Calculated properties

[r2SCAN+rVV10] Hf2Zr2N3 (C2/m), (101) surface plane: work function = 3.02 eV
[r²SCAN] Re7B3 (P63mc): shear modulus = 155 GPa, Young's modulus = 410 GPa